Calculated properties

compound	space group	system	theory	result	measured
PbSi4C7	P-6	at 1 GPa	PBE+D3(BJ)	cell length a 5.328 Å; unit-cell parameter c 6.394 Å; mass density 4.265 g/cc; nearest-neighbor distance averaged over all atoms 1.694 Å; shortest Pb nearest-neighbour distance 2.178 Å; longest Pb bond length in the first coordination shell 2.178 Å	-
AgNbO3	P4/mbm	-	GGA-PBEsol	cell length a 5.495 Å; unit-cell parameter c 3.949 Å; mass density 6.929 g/cc; nearest-neighbor distance averaged over all atoms 2.083 Å; shortest O nearest-neighbour distance 1.975 Å; longest O bond length in the first coordination shell 1.992 Å	a = 5.582, c = 3.959 Å (tetragonal P4/mbm, 733 K); AgNbO3 (perovskite type): density 6.782 g/cm³ (X-ray cell volume)
W2NbCN2	P3m1	at 2 GPa	r²SCAN	cell length a 3.088 Å; unit-cell parameter c 18.10 Å; mass density 11.12 g/cc; nearest-neighbor distance averaged over all atoms 1.962 Å; shortest C nearest-neighbour distance 1.955 Å; longest C bond length in the first coordination shell 2.047 Å	-
NaV4Cr3O12	P1	-	PBE+U	cell length a 6.380 Å; unit-cell parameter b 6.467 Å; unit-cell parameter c 6.532 Å	-
rock-salt VN	Fm-3m	-	r²SCAN	cell length a 4.106 Å; mass density 6.232 g/cc; nearest-neighbor distance averaged over all atoms 2.053 Å	a = 4.136 Å (fcc metal lattice, 298 K), density 6.04 g/cm³ (rocksalt, X-ray density)
TiZrCl6	P-31m	-	rev-vdW-DF2	cell length a 6.255 Å; unit-cell parameter c 5.884 Å; mass density 2.930 g/cc; nearest-neighbor distance averaged over all atoms 2.454 Å	-
PtNi3Si4	R3	+2.4% uniaxial strain along [0001]	DFT-LDA	cell length a 6.406 Å; unit-cell parameter c 8.019 Å; mass density 8.451 g/cc; nearest-neighbor distance averaged over all atoms 2.352 Å; shortest Si nearest-neighbour distance 2.330 Å; longest Si bond length in the first coordination shell 2.979 Å	-
alpha-PbCsI3	Pm-3m	at 2 GPa	GGA-PBEsol	cell length a 6.076 Å; mass density 5.335 g/cc; nearest-neighbor distance averaged over all atoms 3.290 Å; shortest I nearest-neighbour distance 3.038 Å; longest I bond length in the first coordination shell 3.038 Å; ΔV/V -8.717 %	PbCsI3 (cubic perovskite, Pm-3m) at ambient pressure: a = 6.289 Å
InAl3O6	Cm	-0.75% biaxial strain in the (100) plane	GGA-PBEsol	cell length a 12.34 Å; unit-cell parameter b 3.024 Å; unit-cell parameter c 5.782 Å; mass density 4.603 g/cc; nearest-neighbor distance averaged over all atoms 1.818 Å; shortest Al nearest-neighbour distance 1.748 Å	-
InGa3P3As	Cm	-1% biaxial strain in the (001) plane	GGA-PBEsol	cell length a 12.97 Å; unit-cell parameter b 3.916 Å; unit-cell parameter c 6.920 Å; mass density 4.710 g/cc; nearest-neighbor distance averaged over all atoms 2.373 Å; shortest Ga nearest-neighbour distance 2.333 Å	-
NbZrHfVO8	I-4	-	r²SCAN	cell length a 4.998 Å; unit-cell parameter c 10.37 Å; mass density 6.943 g/cc; nearest-neighbor distance averaged over all atoms 1.953 Å; shortest O nearest-neighbour distance 1.889 Å; longest O bond length in the first coordination shell 2.274 Å	-
InAgNi2	P-6m2	-	GGA-PBEsol	cell length a 5.004 Å; unit-cell parameter c 8.753 Å; mass density 8.927 g/cc; nearest-neighbor distance averaged over all atoms 2.556 Å; shortest In nearest-neighbour distance 2.597 Å; longest In bond length in the first coordination shell 3.235 Å	-